LDA run on wurtzite GaN alloyed with Ca and Si at 8.33% and 8.33% of the cation sites, respectively, (0001) film at +2% biaxial strain, one quasi-random Ga40Ca4Si4N48 cell, single domain (remark: not checked against measurements) finished: stiffness coefficient C11 = 290 GPa, stiffness coefficient C12 = 105 GPa, stiffness coefficient C13 = 100 GPa, stiffness coefficient C33 = 309 GPa, stiffness coefficient C44 = 88 GPa